Simulation summary

r²SCAN+rVV10 on rescaled rev-vdW-DF2 geometries gives substitutional S at a lattice site 2.2 Å below the stepped Rh(211) surface (S moves off-site on relaxation) (remark: the same calculation in rev-vdW-DF2 missed its lab check on pure metals; the slab may have a lower magnetic state; metastable, as the impurity lies over 1 eV lower away from the site; reference state: run without spin, though it may be magnetic) a ΔE<sub>seg</sub> (this site minus the equivalent site at 4.5 Å depth) of -0.75 eV.